[PBE with spin-orbit coupling in second variation] LiMn3Fe3P4 in P-6m2, no. 187: magneto-crystalline anisotropy coefficient K within GGA-PBE = 0.34 MJ/m³, PBE magnetic anisotropy energy (MAE) per magnetic atom = 0.047 meV, orbital moment at the site with the largest magnetic moment (PBE) = 0.022 μ_B
[PBE with spin-orbit coupling in second variation] SrMnSi in P4/nmm, no. 129: magneto-crystalline anisotropy coefficient K within GGA-PBE = 0.34 MJ/m³, PBE magnetic anisotropy energy (MAE) per magnetic atom = 0.151 meV, orbital moment at the site with the largest magnetic moment (PBE) = 0.008 μ_B
[PBE with spin-orbit coupling in second variation] TaMnSb2 in P-3m1, no. 164: magneto-crystalline anisotropy coefficient K within GGA-PBE = -5.48 MJ/m³, PBE magnetic anisotropy energy (MAE) per magnetic atom = -2.987 meV, orbital moment at the site with the largest magnetic moment (PBE) = 0.095 μ_B
[PBE with spin-orbit coupling in second variation] Co6Rh in R-3, no. 148: magneto-crystalline anisotropy coefficient K within GGA-PBE = 0.05 MJ/m³, PBE magnetic anisotropy energy (MAE) per magnetic atom = 0.003 meV, orbital moment at the site with the largest magnetic moment (PBE) = 0.080 μ_B